Formula	Space group	Case	Theory	Remark	Result
GaGeBi2	Fm-3m	-	LDA (VWN)	doubtful	DOS within ~0.2 eV of E_F 0.636 states/eV per atom; average band velocity magnitude at E_F 9.447 10⁵ m/s
MoOs3	Pmmn	-	DFT (r2SCAN)	-	DOS within ~0.2 eV of E_F 0.755 states/eV per atom
Ti	Im-3m	-	DFT (LDA)	-	DOS within ~0.2 eV of E_F 2.284 states/eV per atom; average band velocity magnitude at E_F 2.995 10⁵ m/s
LaCr2Si2	I4/mmm	-	DFT (PBEsol)	-	DOS within ~0.2 eV of E_F 0.502 states/eV per atom; highest spin magnetic moment among all atomic sites 2.213 Bohr magnetons
B2 TiPd	Pm-3m	at 2.5 GPa	DFT (r2SCAN)	-	DOS within ~0.2 eV of E_F 1.451 states/eV per atom; average band velocity magnitude at E_F 3.718 10⁵ m/s
Ti2Mo2C3	R-3m	-	hybrid DFT (HSE06)	-	DOS within ~0.2 eV of E_F 0.425 states/eV per atom
CaYLi2Sn2	P-3m1	-	vdW-DF2	-	DOS within ~0.2 eV of E_F 0.446 states/eV per atom
scandium phosphide	P63/mmc	atoms initially in the NiAs-type arrangement	hybrid DFT (HSE06)	-	DOS within ~0.2 eV of E_F 0.071 states/eV per atom
In4NAs3	P3m1	-	DFT (r2SCAN)	-	DOS within ~0.2 eV of E_F 0.076 states/eV per atom; VRH shear modulus G 25.61 GPa; polycrystalline Young's modulus (Hill) 67.94 GPa; single-crystal elastic constant C11 95.88 GPa; single-crystal elastic constant C12 51.49 GPa; single-crystal elastic constant C13 41.36 GPa
PdCuPTe2	Cmc21	-	DFT (LDA)	-	DOS within ~0.2 eV of E_F 0.371 states/eV per atom
Zr8OsRu	P-1	uniaxial strain ∥ [001]: +0.8%	DFT (r2SCAN)	-	DOS within ~0.2 eV of E_F 1.058 states/eV per atom; elastic strain energy 0.804 meV per atom; uniaxial stress (+ tensile, − compressive) 1.307 GPa
Ti2NbMn3	P4/mmm	-	SCAN	doubtful: the k-mesh, or the interpolation on it, may be too coarse	DOS within ~0.2 eV of E_F 0.934 states/eV per atom
BaAs	P63/mmc	-	SCAN	-	DOS within ~0.2 eV of E_F 0.574 states/eV per atom; average band velocity magnitude at E_F 3.426 10⁵ m/s
Be2CdTe3	I4/mmm	-	DFT (r2SCAN)	-	DOS within ~0.2 eV of E_F 0.291 states/eV per atom
Sn2Si4GeC	Pm	+2.25% shear strain between [001] and [010]	DFT (PBEsol)	-	DOS within ~0.2 eV of E_F 0.134 states/eV per atom; elastic strain energy 1.516 meV per atom; shear stress 1.048 GPa
B2 RuGa	-	+1.5% (001) biaxial strain, out-of-plane dimension fixed	hybrid DFT (HSE06)	-	DOS within ~0.2 eV of E_F 0.518 states/eV per atom; average band velocity magnitude at E_F 8.976 10⁵ m/s; elastic strain energy 6.511 meV per atom; mean in-plane stress σ_∥ (positive = tensile) 6.852 GPa
La3Ru2Si3	C2/m	cell parameters taken from La3Ru2Ge3	hybrid DFT (HSE06)	-	DOS within ~0.2 eV of E_F 0.277 states/eV per atom
Au3NiIn2	P3m1	-	DFT (r2SCAN)	-	DOS within ~0.2 eV of E_F 0.392 states/eV per atom
SrNbO3	P63mc	at a pressure of 15 GPa	DFT (r2SCAN)	doubtful: the k-mesh, or the interpolation on it, may be too coarse	DOS within ~0.2 eV of E_F 0.042 states/eV per atom
TiW2Al5	P4/mmm	uniaxial strain ∥ [110]: +0.5%	hybrid DFT (HSE06)	-	DOS within ~0.2 eV of E_F 0.331 states/eV per atom
MgAu2Zn6	C2/m	-	DFT (r2SCAN)	-	DOS within ~0.2 eV of E_F 0.260 states/eV per atom
L12 Pt3Sn	-	+2% [111] uniaxial strain, lateral dimensions fixed	DFT (r2SCAN)	-	DOS within ~0.2 eV of E_F 0.292 states/eV per atom; average band velocity magnitude at E_F 3.092 10⁵ m/s; elastic strain energy 6.031 meV per atom; uniaxial stress (+ tensile, − compressive) 5.783 GPa
Ba2AgCd4Al3	P-4m2	cell parameters taken from Ba2AgIn4Al3	BEEF-vdW	doubtful	DOS within ~0.2 eV of E_F 0.645 states/eV per atom
W2Mo2CrN5	P3m1	uniaxial strain ∥ [0001]: -1.5%	DFT (r2SCAN)	-	DOS within ~0.2 eV of E_F 0.641 states/eV per atom; elastic strain energy 4.555 meV per atom; uniaxial stress (+ tensile, − compressive) -9.524 GPa